Computed values

Ag(i) in 3R-MoS2 (R3m) was studied in r2SCAN+rVV10, where its Bader charge of the Ag atom in charge state +1 equals 0.57 e.